Computed values

compound, symmetry, case, theory, remark, result
reaction RuCp2(g) + chd(g) → Ru(s) + C6H6(g) + 2 CpH(g), -, "chd: 1,3-cyclohexadiene", RPBE//rev-vdW-DF2, "this method missed its lab check, putting depositions too far uphill", "reaction energy without zero-point or thermal corrections -0.26 eV; thermodynamic driving force as ΔG of reaction at 200 °C, each gas at 1 bar -1.18 eV; thermodynamic driving force as ΔG of reaction at 300 °C, each gas at 1 bar -1.35 eV; thermodynamic driving force as ΔG of reaction at 400 °C, each gas at 1 bar -1.52 eV"
adsorbate-free Si(100) with buckled Si-Si dimers in a p(2×2) arrangement, -, "N atom (bonded to 2 C and Al, and to Si of the surface; one of 2 alike) of intact adsorbed Al(NMe2)3, coverage 0.85 × 10¹⁴ cm⁻²", HSE06 ΔSCF on r2SCAN+rVV10 geometries, not checked against measurements, shift in nitrogen 1s binding energy from that of N bonded to 2 C and Al in vapor-phase tris(dimethylamino)aluminum (TDMAA) 1.23 eV
amorphous oxide with a metal composition of In:Ga:Zn = 1:3:2, -, "O atom (neighbours Ga at 1.80 Å (which has 3 O), Zn at 1.95 Å (5 O), Zn at 1.99 Å (4 O); 2.61 Å from the defect) at an O vacancy holding one H (charge 0; as H on metal; the missing O was bonded to 1 In and 3 Ga; nearest metals Ga at 1.7 Å, In at 2.2 Å, Ga at 2.3 Å, Ga at 2.4 Å and Ga at 3.0 Å)", r²SCAN, not checked against measurements; a learned potential made the glass; this form is never the stable one in HSE06, isotropic hyperfine interaction constant of the ¹⁷O nucleus -11.5 MHz; smallest-magnitude principal component of the oxygen-17 hyperfine interaction -2.7 MHz; ¹⁷O hyperfine principal value (intermediate in magnitude) -2.9 MHz; oxygen-17 principal hyperfine parameter A of largest magnitude -29.0 MHz
(101) surface of α-cristobalite SiO2 with 4.9 Q³ silanols per nm², -, "reaction O-H* + SiH2I2 → O-SiHI2* + H2 (first ligand exchange), 1.63 nm² surface cell", HSE06-D3(BJ)//r2SCAN+rVV10, r2SCAN+rVV10 missed its lab check on barriers, activation energy from the adsorbed state 1.54 eV; saddle-point energy relative to the reactant asymptote 0.81 eV; reverse energy barrier from the product state before desorption 2.20 eV; overall ΔE‡ including the desorption step (greatest rise from any state to any that follows it) 1.54 eV
S solute atom in the Σ7 (321)/[-111] symmetric tilt GB in face-centred cubic Rh, -, A = 0.81 nm² per solute, RPBE, "only its sign in r2SCAN was checked against measurements; a lower, rearranged form isn't counted", "Rice-Wang change in cleavage work per impurity atom (negative when embrittling), impurity at its minimum-energy site on either cleaved surface -1.94 eV"
amorphous oxide with a metal composition of In:Ga:Zn = 1:1:2, -, "O atom (of a hydroxyl; neighbours Ga at 1.91 Å (which has 4 O), Zn at 2.00 Å (4 O); H at 0.968 Å; 0.97 Å from the defect) at interstitial H (charge +1; as a hydroxyl; nearest metals Ga at 2.4 Å, Zn at 2.5 Å, Ga at 3.2 Å, In at 3.3 Å and In at 3.6 Å)", HSE06 ΔSCF on r2SCAN geometries, "a learned potential made the glass; without the cell's charged background, about 0.2 eV higher per unit of positive charge", core-electron binding energy shift ΔCEBE of O 1s from the O mean in the defect-free film 2.35 eV
asymmetric 52.2° grain boundary (3 -4 0)/(2 -11 10) (Σ75) in CsCl-type NiAl, -, -, r²SCAN, may depend on the cell's size, ΔV/A 0.28 Å; minimum Al-Al distance 2.61 Å; nearest-neighbor Al-Ni distance (shortest) 2.27 Å; minimum Ni-Ni distance 2.38 Å
polar orthorhombic (space group No. 29) ZrO2 co-substituted with Y (6.25% of cation sites) and Ge (3.12% of cation sites) plus compensating O-site vacancies (1.56% of O sites), -, "no applied stress, one quasirandom Zr29Y2GeO63 supercell, single-domain homogeneous reversal, Pbcm-mediated, O crossing from one side of the cation planes to the other", r2SCAN+rVV10, not checked against measurements, "barrier height for polarization switching 125.1 meV per formula unit; ΔE between final and initial polarization states, E_final − E_initial, with dopants kept on their original sites 7.4 meV per formula unit; spontaneous polarization Ps (half the switched charge along c) 70.1 μC/cm²"
N2H4 adsorbed on W(110), -, -, r2SCAN+rVV10//rev-vdW-DF2, the same calculation in rev-vdW-DF2 missed its lab check on binding energies, harmonic free energy of adsorption at 10 Pa and 200 °C -0.73 eV; harmonic free energy of adsorption at 10 Pa and 300 °C -0.47 eV; harmonic free energy of adsorption at 10 Pa and 400 °C -0.22 eV
the gas-phase reaction AlMe2F → AlMe2 + F, -, -, r2SCAN-D4//PBE0-D3(BJ), not checked against measurements, BDE at 298 K 657.4 kJ mol⁻¹
amorphous In-Zn oxide (In:Zn = 1:1), -, "O atom (bonded to 3 In and 1 Zn; 3.77 Å from the defect) at interstitial H (charge -1; as a hydroxyl; nearest metals Zn at 2.3 Å, In at 2.5 Å, In at 2.6 Å, In at 2.8 Å and In at 2.8 Å)", r²SCAN, "not checked against measurements; a learned potential made the glass; metals trap two of the electrons, and in HSE06 such forms are almost never as stable as charge +1; includes a lasting rearrangement of the glass; without the cell's charged background, about 0.2 eV higher per unit of positive charge; with the core hole its sign may differ", "initial-state O 1s core-level shift (CLS) from the mean O binding energy in the defect-free film 0.20 eV; O 1s binding energy shift in the initial-state approximation, relative to the same atom without the defect -0.06 eV"
gas-phase reaction Sn(acac)2 + H2O → Sn(OH)(acac) + Hacac, -, acac: acetylacetonato, transition-state theory on CCSD(T)//PBE0-D3(BJ), not checked against measurements; the barrier from the reactants' complex may be much higher, log10 of the rate per molecule in s⁻¹ at a co-reactant partial pressure of 100 Pa and 200 °C -5.0; log10 of the rate per molecule in s⁻¹ at a co-reactant partial pressure of 100 Pa and 300 °C -3.7; log10 of the rate per molecule in s⁻¹ at a co-reactant partial pressure of 100 Pa and 400 °C -2.7
baddeleyite-type hafnium oxide, -, "Ta_i, charge -2, spin 1/2, about C1 symmetry, nucleus: O with 4 Hf at 2.15 to 2.27 Å and 1 Ta at 2.22 Å, 2.22 Å from the atom with the most spin", HSE06, this charge is never the stable one, a_iso(¹⁷O) -6.21 MHz; ¹⁷O anisotropic HFCC A_aniso (A∥ = A_iso + 2A_aniso) -2.19 MHz; spin density integrated over the atom's Voronoi cell 0.036 electrons; s-orbital spin population in the atom's PAW sphere 0.001 electrons; PAW-sphere p spin population of the atom 0.004 electrons
Rh2Si, Pnma, "interstitial Rh, in an open site, not as a dumbbell, lowest such form found", RPBE + dilute-defect thermodynamics, not checked against measurements, "E_f^eff (300 °C, stoichiometric) 3.81 eV; apparent defect formation energy at 300 °C, 0.2 at.% excess Rh 3.36 eV; apparent defect formation energy at 300 °C, 0.2 at.% excess Si 4.65 eV"
cuprite (cuprous oxide), -, W_Cu, HSE06, -, "nearest-neighbour W–O distance, charge state -1 1.73 Å; off-center distance of the W dopant, charge state -1 0.47 Å"
"aqueous SiF3-OSiF3 + HF2⁻ reaction (Si–O cleavage, SiO2 cluster model)", -, "3 additional explicit water molecules, 1 M etchant, associative mechanism", ωB97M-V/C-PCM//B3LYP-D4, "this method missed its lab check; rough, as its top isn't a saddle; a lower path may exist", Gibbs free energy of activation ΔG‡ at 25 °C for the greatest climb from the reactants or any previously reached minimum 59.3 kJ mol⁻¹; log10(k_Eyring/s⁻¹) per bond at 25 °C with 1 mol/L etchant 2.4
aqueous [Cu(C5H7NO4)(H2O)3], -, "square pyramidal, doublet, ligand bound by 1 amine N and 1 carboxyl O; ligand, in any protonation state: L-glutamate", B3LYP-D4/C-PCM with 12 explicit outer waters, -, average distance from copper to the coordinated carboxyl oxygen 1.969 Å; ⟨r(Cu–N_amine)⟩ 2.018 Å; d_avg(Cu–OH₂) 2.154 Å; nHB donated to outer-shell waters 6; number of solute–outer water hydrogen bonds with the solute as acceptor 8
amorphous oxide with a metal composition of In:Ga:Zn = 2:2:1, -, "Zn atom (bonded to 5 O at 1.97 to 2.30 Å), non-defective cell, melt-quench realization 4", r2SCAN with semicore states, such values missed their lab check; a learned potential made the glass, ⁶⁷Zn NMR quadrupolar coupling parameter C_Q 18.7 MHz
oxygen interstitial (O_i) in amorphous In-Zn oxide with In:Zn = 1:3, -, "at a site where it rests at charge 0 as a peroxide ion, with O bonded to Zn at 2.06 Å, Zn at 2.06 Å, In at 2.40 Å, and O bonded to Zn at 1.96 Å, Zn at 2.16 Å, Zn at 2.24 Å", HSE06, "a learned potential made the glass; not checked against measurements, and a related check on crystals missed; a single hole may be bound too weakly; one site in one model; includes a lasting rearrangement of the glass; a lower form of another sort isn't counted", effective U of the defect -2.00 eV
SnF4(001) surface, -, "reaction Sn(hfac)2* + F* + Hhfac(g) → Sn(hfac)3* + HF(g) at a top Sn atom (originally bonded to 6 F), surface unit cell of 1.65 nm²", rev-vdW-DF2//r2SCAN+rVV10, not checked against measurements; a state may be metastable; crowded by its periodic images, ΔE_rxn for the ligand-uptake step 1.09 eV
a-GaZnO (Ga:Zn = 1:5), -, "Ga atom (neighbours O at 1.78, 1.81 and 1.89 Å; H at 1.66 Å; nearest metal Zn at 2.82 Å; 1.66 Å from the defect) at an O vacancy holding two H (charge 0; as two H on metals; the missing O was bonded to 2 Ga and 1 Zn; nearest metals Ga at 1.7 Å, Zn at 1.9 Å, Ga at 2.9 Å, Zn at 3.4 Å and Zn at 3.6 Å)", HSE06 on r2SCAN geometries, such values missed their lab check; a learned potential made the glass; includes a lasting rearrangement of the glass, C_Q (e²qQ/h) of ⁷¹Ga -23.4 MHz; quadrupolar asymmetry parameter ηQ 0.69
gaseous TiHCl2⁺, -, "singlet, cation of: dichlorohydridotitanium", ωB97X-D3(BJ), a ground state's spin is unsure, zero-point vibrational energy 0.256 eV
gas-phase electron-impact dissociative ionization SnH2 + e⁻ → H⁺ + SnH + 2e⁻, -, -, PBE0-D3(BJ)//ωB97X-D3(BJ), not checked against measurements, 0 K thermochemical threshold energy 16.13 eV
two-atom system of uncharged Na and Ti in free space, -, in the lowest electronic state located, scalar-relativistic r2SCAN, -, highest occupied molecular orbital energy at a separation of 0.125 Å -4.90 eV; highest occupied molecular orbital energy at a separation of 0.15 Å -4.79 eV; highest occupied molecular orbital energy at a separation of 0.2 Å -2.87 eV; highest occupied molecular orbital energy at a separation of 0.25 Å -2.56 eV; highest occupied molecular orbital energy at a separation of 0.3 Å -2.37 eV; highest occupied molecular orbital energy at a separation of 0.35 Å -2.51 eV